| crystal | symmetry | system | theory | remark | result |
|---|---|---|---|---|---|
| monoclinic F2NaO2V | P2_1 | Mo substituting for vanadium (Mo_V), in the growth that favours it most | r2SCAN with HSE06 band edges | further charges may be stable; Its formation energy is below zero at every Fermi level, so either the crystal takes up this defect in bulk, or a competing phase that would limit it isn't listed | midgap formation energy -1.02 eV |
| orthorhombic CoMgNi | Imma | - | r2SCAN+SOC | - | anisotropy constant K 0.82 MJ/m³; magnetic anisotropy energy (MAE) 0.10 meV per magnetic atom; magnetocrystalline anisotropy field μ₀H_A 3.4 T; hardness parameter κ 1.66; upper limit of the energy product 75 kJ/m³ |
| tetragonal AsSi2Sr5 | I4/mcm | - | r2SCAN meta-GGA | - | volume per atom 31.6 Å^3/atom |
| rhombohedral CrCuF6 | R-3 | at 300 K | r2SCAN+U | - | κ_lat (a axis) 12 W/m·K; lattice thermal conductivity κ_l in the b direction 12 W/m·K; κ_L,c 18 W/m·K |
| La2CoGeN | P21/m | - | r2SCAN+SOC | - | orbital moment μ_L of Co for spins parallel to [1 0 0.42] 0.103 Bohr magnetons; orbital moment μ_L of Ge for spins parallel to [1 0 0.42] -0.002 Bohr magnetons; orbital moment μ_L of Co for spins parallel to [−0.37 0 1] 0.093 Bohr magnetons; orbital moment μ_L of Ge for spins parallel to [−0.37 0 1] 0.004 Bohr magnetons |
| monoclinic C4IrY3 | C2/m | - | r2SCAN meta-GGA | - | Ir-site V_zz -49.2 ×10²¹ V/m²; (V_xx − V_yy)/V_zz at the Ir site 0.23; absolute value of the nuclear quadrupole coupling constant of iridium 970 MHz; frequency of the uppermost Ir NQR line 489 MHz |
| tetragonal AlCa2O6Ru | P4/mmm | - | r2SCAN+SOC | - | Ru orbital moment for magnetization along the c axis -0.014 Bohr magnetons; local orbital moment on Ru for spin quantisation along the a axis -0.018 Bohr magnetons |
| tetragonal AgGe4Pt3Y2 | P-4m2 | - | r2SCAN meta-GGA | - | Ag-site V_zz -0.09 ×10²¹ V/m² |
| AgZn3GaS5 | P1 | - | r2SCAN meta-GGA | - | hole-polaron mass m_pol 2.0 m₀ |
| rhombohedral Hf4O24P6Sr | R-3 | at 300 K | r2SCAN meta-GGA | - | κ_lat (a axis) 1.3 W/m·K; lattice thermal conductivity κ_l in the b direction 1.3 W/m·K; κ_L,c 1.2 W/m·K |
| triclinic Br5KNOOs | P-1 | - | r2SCAN+rVV10 | - | absolute value of the nuclear quadrupole coupling constant of osmium 648 MHz; frequency of the uppermost Os NQR line 324 MHz |
| K3ErBi2S6 | C2/m | - | HSE06 hybrid DFT | 4f levels left out | calculated band gap including spin-orbit coupling 2.21 eV; calculated minimum direct band gap with spin-orbit coupling 2.22 eV |